Crystal & Symmetry & Method & Result \\
\hline
KPtBi & P-6m2 & r2SCAN, intrinsic part, bands filled at 300 K & SHC for spin along the spin-current direction (r2SCAN) 403 ħ/e S/cm; spin Hall conductivity σ$_{SH}$ from the r2SCAN meta-GGA 192 ħ/e S/cm \\
triclinic LiSi$_{11}$B$_6$ & P$\bar{1}$ & r2SCAN meta-GGA & TDDFT absorption depth at 30.4 nm 192.2 nm; TDDFT absorption depth at 58.4 nm 32.9 nm; TDDFT reflectance at 30.4 nm 0.25 %; TDDFT reflectance at 58.4 nm 6.2 % \\